Compound  Space group  System  Method  Thermopower S with 1e+18 carriers/cm³ at 300 K [μV/K]  Thermopower S with 1e+19 carriers/cm³ at 300 K [μV/K]  Thermopower S with 1e+20 carriers/cm³ at 300 K [μV/K]  Thermopower S with 1e+21 carriers/cm³ at 300 K [μV/K]
Mg3Sn(CO3)4  R32  CB electrons  r2SCAN with spin–orbit coupling  -617  -419  -228  -81